[rev-vdW-DF2] ZnSn3O4 in P4mm: effective mass of electrons = 0.57 m0
[DFT (r2SCAN)] YGaN₂ in #156: effective mass of electrons = 0.20 m0
[PBE+D3(BJ)] Mo2SSe2Te in P21/m, -1.2% biaxial strain in the (001) plane (remark: doubtful): effective mass of electrons = 0.57 m0
[DFT (PBEsol)] HfZr2TiO8 in Pm, +1.2% uniaxial strain along [100]: effective mass of electrons = 1.15 m0
[DFT (PBEsol)] KNaMg₂As₂ in #99, +3% biaxial strain in the (100) plane: effective mass of electrons = 0.11 m0
[GLLB-SC] GeSi2O6 in C222: effective mass of electrons = 0.61 m0
[rSCAN] SnGe3Se4, sheet, +1.6% biaxial strain in its plane (remark: doubtful: it relaxed to a cell whose proportions differ from the given one's by over 8%): effective mass of electrons = 0.63 m0
[rSCAN] Zn₃S₂Se in #156, at 1.5 GPa: effective mass of electrons = 0.18 m0
[DFT (LDA)] Al₄PAs₃ in #38: effective mass of electrons = 0.30 m0
[DFT (r2SCAN)] In3Sc5N8 in P3m1: effective mass of electrons = 0.22 m0
[WC] Pb2GeS2Se in P3m1: effective mass of electrons = 0.21 m0
[DFT (LDA)] CdZn₃S₂Te₂ in #115, +1.6% biaxial strain in the (001) plane, other dimensions held: effective mass of electrons = 0.09 m0
[DFT (PBE)] Ga₅AlN₆ in #146: effective mass of electrons = 0.20 m0
[DFT (PBE)] Hf₂GeSiO₈ in #5: effective mass of electrons = 0.69 m0
[DFT (PBEsol)] MgSc₂SnO₆ in #44: effective mass of electrons = 0.40 m0
[DFT (LDA)] Hf₃SSe₅ in #156 (remark: doubtful: the gap is so narrow that the bands may be inverted): effective mass of electrons = 0.41 m0
[DFT (PBE)] Zn4Se3Te in P3m1: effective mass of electrons = 0.08 m0
[AM05] MgSn2ZnO4 in P4mm: effective mass of electrons = 0.36 m0
[DFT (PBEsol)] tellurium monoiodide (TeI), ultrathin sheet, +1.5% biaxial strain in its plane: effective mass of electrons = 0.21 m0
[PBE+D3(BJ)] In₃GaSe₄ in #6, -1.2% uniaxial strain along [100]: effective mass of electrons = 0.08 m0
[DFT (PBEsol)] GeSi₅N₈ in #6, +3% biaxial strain in the (001) plane, other dimensions held: effective mass of electrons = 0.43 m0
[DFT (PBEsol)] monoclinic hafnium oxide, -1.2% biaxial strain in the (001) plane: effective mass of electrons = 1.21 m0
[DFT (PBEsol)] Ga₃PAs₂ in #9, +0.75% biaxial strain in the (010) plane: effective mass of electrons = 0.05 m0
[PBEsol+D3] MgSnO₂ in #99: effective mass of electrons = 0.50 m0
[r2SCAN+rVV10] In₂Ga₂AlP₅ in #160: effective mass of electrons = 0.13 m0
[vdW-DF-C09] sodium niobate (NaNbO₃) in #221 (remark: doubtful): effective mass of electrons = 0.38 m0
[GLLB-SC] zinc blende aluminum phosphide in #216: effective mass of electrons = 0.34 m0
[DFT (PBEsol)] delafossite copper indium oxide in #166: effective mass of electrons = 0.49 m0
[DFT (r2SCAN)] zinc metavanadate (ZnV₂O₆) in #5, +2.4% biaxial strain in the (001) plane, other dimensions held (remark: doubtful: this method may have relaxed the cell to another structure than the given one): effective mass of electrons = 5.13 m0
[DFT (PBEsol)] Ga₂Al₃As₄Sb in #160 (remark: doubtful: the gap is so narrow that the bands may be inverted): effective mass of electrons = 0.05 m0
[vdW-DF-cx] Pb₄Sb₂S₅Te₂ in #166, -2.4% uniaxial strain along [1-100], other dimensions held (remark: doubtful: the gap is so narrow that the bands may be inverted): effective mass of electrons = 0.09 m0
[DFT (PBE)] WMo3O12, sheet, -1% biaxial strain in its plane: effective mass of electrons = 0.58 m0